Pd5O8 [F-43m] | DFT (PBEsol) (remark: doubtful: the gap is so narrow that the bands may be inverted) | direction-averaged hole mass m_h (harmonic mean): 2.744 m0
SrMgNiGa [R3m, No. 160], Zr_Sr, sublattice concentration 1/8 | GAM | DOS near E_F (about ±0.4 eV): 0.698 states/eV per atom
MgCdZnS3 [Imm2, No. 44] | SOGGA11-X | computed VBM–CBM gap: 5.0 eV
In5Al [Cmmm] | HSEsol (remark: doubtful) | DOS near E_F (about ±0.2 eV): 0.324 states/eV per atom
CaCoNiGe2 [I-4m2, No. 119], Ir_Co, sublattice concentration 1/5 | hybrid DFT (HSE06) | DOS near E_F (about ±0.4 eV): 0.294 states/eV per atom | spin polarization P close to the Fermi level: 14.81 % | total spin magnetic moment of the cell: 7.949 Bohr magnetons | highest spin moment of any atom: 1.794 Bohr magnetons
Pt3Si [C2/m], (010) surface, 7.8 Å film | r2SCAN+SOC | workfunction: 5.1 eV
HfWTi2O8 [Cmmm, No. 65], (010) facet, t_film = 10.0 Å | DFT (r2SCAN) | DOS near E_F (about ±0.2 eV): 0.626 states/eV per atom
Ba2Ag3GaAl4 [P-4m2], Cu substituting for Ag (5-fold site), 6.67% Cu | DFT (PBEsol) | DOS near E_F (about ±0.4 eV): 0.568 states/eV per atom